DFT results

[PBE0-D3(BJ)//ωB97X-D3(BJ)] gas-phase ion-pair formation e⁻ + n-C3F7I → CF3CF2CFI⁺ + F⁻ + e⁻, parent molecule: heptafluoro-1-iodopropane (remark: not checked against measurements): 0 K thermochemical threshold energy = 9.99 eV
[ωB97M-V//ωB97X-D3(BJ)] gas-phase DEA pathway of WCl5(NCO) with WCl5⁻ as the ionic fragment and NCO as the neutral fragment (remark: not checked against measurements; far from the other functionals): 0 K thermochemical threshold energy = -1.25 eV
[B2GP-PLYP-D3(BJ)//ωB97X-D3(BJ)] gas-phase dissociative ionization e⁻ + AsH(tBu) → AsH⁺ + tBu + 2 e⁻ (remark: not checked against measurements): 0 K thermochemical threshold energy = 11.70 eV
[PBE0-D3(BJ)//ωB97X-D3(BJ)] the gas-phase dissociative ionization e⁻ + CHF2CF2 → CHF2⁺ + CF2 + 2 e⁻, parent molecule: 1,1,2,2-tetrafluoroethyl radical (remark: not checked against measurements): 0 K thermochemical threshold energy = 11.29 eV
[CCSD(T)//ωB97X-D3(BJ)] formation of the HfBr2⁺/Br⁻ ion pair in electron collisions with free HfBr3 molecules (remark: not checked against measurements): 0 K thermochemical threshold energy = 8.66 eV
[ωB97M-V//ωB97X-D3(BJ)] Zr(NH2)3 + Cl⁺ + 2e⁻ channel in the electron ionization of gas-phase ZrCl(NH2)3 (remark: not checked against measurements): 0 K thermochemical threshold energy = 18.24 eV
[CCSD(T)//ωB97X-D3(BJ)] gas-phase dissociative electron attachment e⁻ + Rh(allyl)(CO) → Rh(CO)⁻ + allyl (remark: not checked against measurements): 0 K thermochemical threshold energy = 1.60 eV
[r2SCAN-D4//ωB97X-D3(BJ)] electron-induced cleavage of a free C2HF5 molecule into neutral CF3, the CHF2⁺ fragment ion and 2 outgoing electrons, parent molecule: pentafluoroethane: 0 K thermochemical threshold energy = 12.54 eV
[CCSD(T)//ωB97X-D3(BJ)] gas-phase ion-pair formation e⁻ + SiMe3(OMe) → SiMe2(OMe)⁺ + CH3⁻ + e⁻ (remark: not checked against measurements): 0 K thermochemical threshold energy = 9.92 eV
[PBE0-D3(BJ)//ωB97X-D3(BJ)] dissociative attachment process e + CH3CF=CH2 → H⁻ + CH2CFCH2 in the gas phase, parent molecule: 2-fluoropropene (remark: not checked against measurements): 0 K thermochemical threshold energy = 3.03 eV
[r2SCAN-D4//ωB97X-D3(BJ)] gas-phase dissociative attachment (e + Cu(CO) → CO + Cu⁻) (remark: not checked against measurements): 0 K thermochemical threshold energy = -0.30 eV
[B2GP-PLYP-D3(BJ)//ωB97X-D3(BJ)] the gas-phase dissociative ionization e⁻ + borazine → H5B3N3 (SMILES [B]1NBNBN1) + H⁺ + 2 e⁻ (remark: not checked against measurements): 0 K thermochemical threshold energy = 18.11 eV
[r2SCAN-D4//ωB97X-D3(BJ)] TaCl3(NH2) + Cl⁺ + 2e⁻ channel in the electron ionization of gas-phase TaCl4(NH2) (remark: not checked against measurements): 0 K thermochemical threshold energy = 17.09 eV
[ωB97M-V//ωB97X-D3(BJ)] ReO3 + F⁺ + 2e⁻ channel in the electron ionization of gas-phase ReO3F (remark: not checked against measurements): 0 K thermochemical threshold energy = 22.78 eV
[CCSD(T)//ωB97X-D3(BJ)] reaction ICl3(g) + e⁻ → ICl2⁺(g) + Cl(g) + 2e⁻ (remark: not checked against measurements): 0 K thermochemical threshold energy = 10.48 eV
[B2GP-PLYP-D3(BJ)//ωB97X-D3(BJ)] the gas-phase dissociative ionization e⁻ + C2F5CH2OH → CF3CF2CH2⁺ (rearranged) + OH + 2 e⁻, parent molecule: 2,2,3,3,3-pentafluoro-1-propanol (remark: this method's mean absolute error is over its lab check's limit): 0 K thermochemical threshold energy = 12.03 eV
[PBE0-D3(BJ)//ωB97X-D3(BJ)] the gas-phase dissociative electron attachment e⁻ + AlCl3(SMe2) → AlCl3⁻ + Me2S (remark: not checked against measurements): 0 K thermochemical threshold energy = -0.11 eV
[B2GP-PLYP-D3(BJ)//ωB97X-D3(BJ)] gas-phase dissociative electron attachment e⁻ + BMe3(NCMe) → BMe2(NCMe)⁻ + CH3, NCMe: acetonitrile (remark: not checked against measurements): 0 K thermochemical threshold energy = 1.88 eV
[PBE0-D3(BJ)//ωB97X-D3(BJ)] gas-phase dissociative electron attachment e⁻ + Mo(NtBu)Cl → MoCl⁻ + NtBu (remark: not checked against measurements; a ground state's spin is unsure): 0 K thermochemical threshold energy = 3.35 eV
[CCSD(T)//ωB97X-D3(BJ)] electron-impact ion-pair formation from gas-phase FeCl(CO)2 producing FeCl(CO)⁻ and CO⁺ (remark: not checked against measurements; a ground state's spin is unsure): 0 K thermochemical threshold energy = 13.05 eV
[CCSD(T)//ωB97X-D3(BJ)] the gas-phase dissociative ionization e⁻ + AcOEt → CH3C(O)OCH2 + CH3⁺ + 2 e⁻, parent molecule: ethyl acetate (remark: a structure keeps a stray imaginary mode): 0 K thermochemical threshold energy = 13.60 eV
[PBE0-D3(BJ)//ωB97X-D3(BJ)] gas-phase dissociative electron attachment e⁻ + SiHMe2Cl → SiHMeCl + CH3⁻ (remark: not checked against measurements): 0 K thermochemical threshold energy = 3.86 eV
[CCSD(T)//ωB97X-D3(BJ)] reaction HfHCl3(g) + e⁻ → HfHCl2⁺(g) + Cl(g) + 2e⁻ (remark: not checked against measurements): 0 K thermochemical threshold energy = 12.97 eV
[r2SCAN-D4//ωB97X-D3(BJ)] reaction HfF4(PH3)(g) + e⁻ → HfF3(PH3)(g) + F⁻(g) (remark: not checked against measurements): 0 K thermochemical threshold energy = 3.62 eV